Simulation summary

O-deficient site (V_O) with added S close to the a-HfO2/a-InGaZn4O7 interface, depth in a-InGaZn4O7 = 0.6 Å, relative to interface 1 / HISS (remark: one site in one model; a metastable level in HSE06; the same calculation in HSE06 missed its lab check) / (+1/0) charge transition level above the a-InGaZn4O7 VBM 1.44 eV